DFT results

formula & case & functional & volume per cation [Å^3] \\
\hline
oxygen-deficient, yttrium-doped ZrO$_2$ in the tetragonal P42/nmc structure (compensating vacancies on 3.12% of O sites, dopants on 12.5% of cation sites and filling one by one the adjacent cation layers stacked along b of the polar cell) & Zr$_{28}$Y$_4$O$_{62}$ supercell, cell shape and volume relaxed to zero stress & r2SCAN+rVV10 & 33.98 \\